Simulation summary

When a recoil event initiated on the silicon sublattice of Si<sub>3</sub>N<sub>4</sub> (β-Si<sub>3</sub>N<sub>4</sub> structure, 4-fold coordinated by N, 182-atom supercell at 0 K, PKA direction [-0.54 0.06 0.49 -1], 34° from the nearest bond direction, impact parameter 0.3 Å with the Si atom 3.0 Å ahead) is calculated with r2SCAN molecular dynamics, the peak displacement of the struck atom (11.9 eV recoil) is 0.99 angstrom, the peak displacement of the struck atom (17.2 eV recoil) is 1.34 angstrom, the peak displacement of the struck atom (20.6 eV recoil) is 1.51 angstrom, the peak displacement of the struck atom (24.8 eV recoil) is 1.66 angstrom, the peak displacement of the struck atom (29.7 eV recoil) is 1.80 angstrom and the peak displacement of the struck atom (35.7 eV recoil) is 1.94 angstrom.
We ran r2SCAN molecular dynamics on a recoiling Al atom in AlAs (space group F-43m) (bonded to 4 As, 144-atom cell at 0 K, kicked along [-1 -0.72 0.65], 11° from pointing at a bonded neighbour, on a line that passes 0.5 Å from the As atom 2.4 Å ahead) and found that its peak displacement of the struck atom (20.6 eV recoil) is 4.79 angstrom, its peak displacement of the struck atom (22.6 eV recoil) is 2.90 angstrom and its peak displacement of the struck atom (24.8 eV recoil) is 3.00 angstrom.
We ran r2SCAN molecular dynamics on a recoil event initiated on the sulfur sublattice of tungsten sulfide (WS<sub>2</sub>) (2H stacking, PKA with 3 bonded W, 150-atom cell, 0 K, lattice from r2SCAN+rVV10, launched along [-1 0.24 0.76 0.03] (38° from a bonded neighbour), path 0.9 Å from the S atom 3.0 Å in front) and found that its peak displacement of the struck atom (20.6 eV recoil) is 4.82 angstrom.
We ran r2SCAN molecular dynamics on a recoiling Ga atom in InGaAs2 (CuAu-ordered zinc blende structure, bonded to 4 As, 144-atom cell at 0 K, kicked about 3° off [111], 5° from pointing at a bonded neighbour, on a line that passes 0.2 Å from the As atom 2.5 Å ahead) and found that its peak displacement of the struck atom (6.91 eV recoil) is 0.94 angstrom, its peak displacement of the struck atom (8.29 eV recoil) is 0.89 angstrom, its peak displacement of the struck atom (9.95 eV recoil) is 0.94 angstrom, its peak displacement of the struck atom (11.9 eV recoil) is 0.99 angstrom, its peak displacement of the struck atom (13.1 eV recoil) is 1.02 angstrom and its peak displacement of the struck atom (14.3 eV recoil) is 1.05 angstrom.
We ran r2SCAN molecular dynamics on a recoil event initiated on the hafnium sublattice of hafnium oxide (HfO<sub>2</sub>) (monoclinic baddeleyite, a < b < c, β = 99°, bonded to 7 O, 192-atom supercell at 0 K, recoil along [-0.6 -0.44 1], 25° from pointing at a bonded neighbour, impact parameter 0.9 Å to the O atom 2.0 Å ahead) and found that its peak displacement of the struck atom (11.9 eV recoil) is 1.24 angstrom, its peak displacement of the struck atom (14.3 eV recoil) is 1.38 angstrom, its peak displacement of the struck atom (15.7 eV recoil) is 1.46 angstrom, its peak displacement of the struck atom (20.6 eV recoil) is 1.74 angstrom, its peak displacement of the struck atom (24.8 eV recoil) is 1.98 angstrom and its peak displacement of the struck atom (29.7 eV recoil) is 2.23 angstrom.
We ran r2SCAN molecular dynamics on a recoiling N atom in BN (space group F-43m) (bonded to 4 B, 184-atom cell at 0 K, kicked about 3° off [-1-1-1], 3° from pointing at a bonded neighbour, on a line that passes 0.1 Å from the B atom 1.6 Å ahead) and found that its peak displacement of the struck atom (11.9 eV recoil) is 0.59 angstrom, its peak displacement of the struck atom (17.2 eV recoil) is 0.67 angstrom, its peak displacement of the struck atom (20.6 eV recoil) is 0.71 angstrom, its peak displacement of the struck atom (24.8 eV recoil) is 0.76 angstrom, its peak displacement of the struck atom (27.1 eV recoil) is 0.78 angstrom and its peak displacement of the struck atom (29.7 eV recoil) is 0.80 angstrom.
When a recoil event initiated on the gallium sublattice of gallium nitride (GaN) (space group P6<sub>3</sub>mc) (B4 (wurtzite) structure, knock-on atom with 4 bonds to N, 192-atom box at 0 K, knock-on direction [-0.73 1 -0.27 -0.28], 43° from aiming at a first neighbour, N atom at forward distance 3.6 Å and lateral offset 1.0 Å) is calculated with r2SCAN molecular dynamics, the peak displacement of the struck atom (35.7 eV recoil) is 3.06 angstrom, the peak displacement of the struck atom (42.8 eV recoil) is 3.25 angstrom, the peak displacement of the struck atom (51.4 eV recoil) is 3.57 angstrom, the peak displacement of the struck atom (56.3 eV recoil) is 3.97 angstrom and the peak displacement of the struck atom (61.6 eV recoil) is 4.86 angstrom.
We ran r2SCAN molecular dynamics on a recoiling Al atom in AlSb (space group F-43m) (bonded to 4 Sb, 144-atom cell at 0 K, kicked along [-1 0.15 0.55], 46° from pointing at a bonded neighbour, on a line that passes 1.2 Å from the Sb atom 5.0 Å ahead) and found that its peak displacement of the struck atom (6.91 eV recoil) is 3.39 angstrom, its peak displacement of the struck atom (8.29 eV recoil) is 3.64 angstrom, its peak displacement of the struck atom (9.95 eV recoil) is 3.72 angstrom, its peak displacement of the struck atom (11.9 eV recoil) is 3.70 angstrom, its peak displacement of the struck atom (14.3 eV recoil) is 3.66 angstrom and its peak displacement of the struck atom (17.2 eV recoil) is 3.61 angstrom.